Simulation summary

Al1 Bi1 Cd1 S1 (R3m, No. 160) by r2SCAN meta-GGA => elastic constant C44 17.89 GPa, Voigt-Reuss-Hill Poisson ratio ν_VRH 0.309, longitudinal sound velocity vl (polycrystalline) 3.751 km s⁻¹, transverse elastic wave velocity in the polycrystal 1.972 km s⁻¹, elastic Debye temperature θD 214.5 K
Ca1 Cu1 Sr2 (P4mm, No. 99) by SevenNet-0 (machine-learned potential) => elastic constant C44 6.91 GPa, Voigt-Reuss-Hill Poisson ratio ν_VRH 0.321, longitudinal sound velocity vl (polycrystalline) 3.186 km s⁻¹, transverse elastic wave velocity in the polycrystal 1.638 km s⁻¹, elastic Debye temperature θD 164.9 K
C1 Sc1 Se1 Y1 (P6_3mc, No. 186) by PET-MAD-S 1.6 (machine-learned potential) => elastic constant C44 76.87 GPa, Voigt-Reuss-Hill Poisson ratio ν_VRH 0.197, longitudinal sound velocity vl (polycrystalline) 6.287 km s⁻¹, transverse elastic wave velocity in the polycrystal 3.864 km s⁻¹, elastic Debye temperature θD 481.3 K
Cd1 Mg1 Te4 Zn2 (P-4m2, No. 115) by PET-OMat-S (machine-learned potential) => elastic constant C44 22.57 GPa, Voigt-Reuss-Hill Poisson ratio ν_VRH 0.309, longitudinal sound velocity vl (polycrystalline) 3.483 km s⁻¹, transverse elastic wave velocity in the polycrystal 1.831 km s⁻¹, elastic Debye temperature θD 191.2 K
In5PAs4 (R3m) by PET-OMAD-S+D3(BJ) (machine-learned potential) => elastic constant C44 22.08 GPa, Voigt-Reuss-Hill Poisson ratio ν_VRH 0.312, empirical-model Hv 3.929 GPa, longitudinal sound velocity vl (polycrystalline) 4.120 km s⁻¹, transverse elastic wave velocity in the polycrystal 2.155 km s⁻¹, elastic Debye temperature θD 239.8 K
Cu2 Mg1 Y1 (Fm-3m, No. 225) by DFT (PBEsol) => elastic constant C44 23.96 GPa, Voigt-Reuss-Hill Poisson ratio ν_VRH 0.359, longitudinal sound velocity vl (polycrystalline) 4.404 km s⁻¹, transverse elastic wave velocity in the polycrystal 2.067 km s⁻¹, elastic Debye temperature θD 266.0 K
AlLaSn (P4/nmm) by MACE-MPA-0 (machine-learned potential) => elastic constant C44 7.18 GPa, Voigt-Reuss-Hill Poisson ratio ν_VRH 0.412, longitudinal sound velocity vl (polycrystalline) 3.407 km s⁻¹, transverse elastic wave velocity in the polycrystal 1.319 km s⁻¹, elastic Debye temperature θD 148.5 K
Se1 Sn3 Te2 (P-3m1, No. 164) by r2SCAN meta-GGA => elastic constant C44 47.08 GPa, Voigt-Reuss-Hill Poisson ratio ν_VRH 0.234, longitudinal sound velocity vl (polycrystalline) 3.738 km s⁻¹, transverse elastic wave velocity in the polycrystal 2.201 km s⁻¹, elastic Debye temperature θD 232.5 K